## Ir5Sn7 (I4mm)
DFT (r2SCAN) results
plasma frequency: 2.7 eV
RMS Fermi speed: 0.40 ×10⁶ m/s
density of states at the Fermi level for both spins: 0.35 per eV per atom
electron–phonon mass-enhancement parameter λ: 0.39
transport EPC parameter: 0.41
phonon energy ħω where cumulative λ_tr(ω) reaches λ_tr/2: 11 meV

## monoclinic Ba₂Bi₂O₂Se₃ (C2/m), at a temperature of 600 K
r2SCAN+rVV10 results
v_median of heat carriers along the axis of smallest κ: 1.0 km/s
τ_median of heat carriers along the axis of smallest κ: 5.8 ps

## orthorhombic BaCaAl₄O₈ (Imm2), electron transport
r2SCAN with spin–orbit coupling results
Seebeck coefficient at 300 K and a carrier concentration of 1e+18 cm⁻³: -382 uV/K
Seebeck coefficient at 300 K and a carrier concentration of 1e+19 cm⁻³: -193 uV/K
Seebeck coefficient at 300 K and a carrier concentration of 1e+20 cm⁻³: -59 uV/K

## monoclinic CsUO₃Cl (P2₁/m), at a temperature of 300 K
DFT (r2SCAN) results
a-axis lattice thermal conductivity of a single 100 nm grain: 0.52 W/(m·K)
intragrain lattice thermal conductivity along b for a grain size of 100 nm: 1.9 W/(m·K)
κ_L along c in a single 100 nm grain: 0.33 W/(m·K)

## monoclinic BiScSe₃ (P2₁/m)
r2SCAN+rVV10 and r2SCAN results
mean energy of the longitudinal polar phonons: 22 meV

## cubic CaCu₃Co₄O₁₂ (Im3̄)
DFT (r2SCAN) results
μ_0M: 0.066 T
spin polarisation P(E_F): -97 %

## ZrTiN2 (R-3m)
DFT (r2SCAN) results
T_c (μ* = 0.10): 16 K
T_c (μ* = 0.16): 9.9 K

## orthorhombic CuCdVO₄ (Cmcm)
DFT (r2SCAN) results
nearest-neighbour V–O distance: 1.71 Å
nearest-neighbour Cu–O distance: 1.88 Å
nearest-neighbour Cd–O distance: 2.28 Å